DFT results

[DFT-PBEsol] dhcp aluminum (P6₃/mmc), Pb_Al (site 1 of 2), (0001)-oriented, in-plane biaxial strain of +2%, 1 of 36 sites doped: density of states within about 0.4 eV of the Fermi level = 0.414 states/eV per atom
[DFT-PBE] trigonal Rb₂SnF₆ (rubidium hexafluorostannate) (P3̄m1): formation energy = -2.7 eV/atom
[DFT-PBEsol] WMoSi4 (Cmmm) (remark: doubtful: it includes the strain energy of another functional's geometry): formation energy = -0.5 eV/atom
[MACE-MPA-0 (machine-learned potential)] hexagonal Ge₃Si₃N₈ (P6̄), O_N (next to 2 Ge and 1 Si), substituted fraction x = 1/16: substitution energy = -1.7 eV